tetragonal Sn2Pb2In4K3Rb (space group I4mm) was studied in r²SCAN, where its calculated band gap equals 0.00 eV.